Computed values

| crystal | space group | functional | calculated band gap [eV] |
|---|---|---|---|
| Pb2SiGeC2 | P3m1 | r2SCAN | 0.00 |